Crystal	Space group	Case	Functional	Formation energy [eV/atom]	measured
CaBiO2Cl	I4mm	-	DFT-r2SCAN	-2.21	-
SrAl2UO6	Pmn21, orthorhombic	-	DFT-r2SCAN	-3.36	-
LiNb2N4	Pmm2, orthorhombic	-	DFT-r2SCAN	-0.73	-
ErTi3Bi4	Fmmm, orthorhombic	-	DFT-PBE	-0.39	-
Li2ScTl	Fm-3m, cubic	-	DFT-r2SCAN	-0.25	-
ScNiGe	I4/mmm, tetragonal	-	DFT-PBE	-0.47	-
Ba3Tm2O6	R-3m, rhombohedral	-	DFT-r2SCAN	-3.02	-
AgF2	P41212	-	DFT-HSE06	-1.15	AgF2 (distorted rutile type): formation enthalpy = -365 kJ/mol
Sr2Ni5O10Br2	P-1, triclinic	-	r2SCAN+rVV10	-1.48	-
La2Hf2Ta2N5	R-3m, rhombohedral	-	DFT-r2SCAN	-1.53	-
RbSbO2	C2/c, monoclinic	-	r2SCAN+rVV10	-1.68	-
La5Tl3	I4/mcm, tetragonal	-	DFT-r2SCAN	-0.48	-
Li3Fe6O10	P1	-	r2SCAN+U	-1.78	-
calcite-type TiBO3	-	-	DFT-r2SCAN	-2.84	-
LiMn3Te4	P-3m1	-	DFT-r2SCAN	-0.63	-
chalcopyrite Ga2AsP	-	-	DFT-HSE06	-0.48	-
LaOs4B4	F-43m, cubic	-	DFT-PBE	-0.01	-
Ta2O2N	P-3m1, trigonal	-	r2SCAN+rVV10	-2.03	-
Ta3Os	Fm-3m	-	DFT-PBE	-0.26	-
Li4SiO4	Cmcm	-	DFT-PBE	-2.36	Li4SiO4 (P21/m): formation enthalpy = -556.9 kcal/mol, or -2.683 eV/atom (298 K)
Y2HfO4Cl2	I4/mmm, tetragonal	-	r2SCAN+D4	-3.55	-
KPt4Ge2	Cmmm, orthorhombic	spin-paired calculation	DFT-r2SCAN	-0.37	-
Pb(AsF6)F	C2/m	-	r2SCAN+rVV10	-2.41	-
Cs2SnSe3	C2/m	-	r2SCAN+rVV10	-1.11	-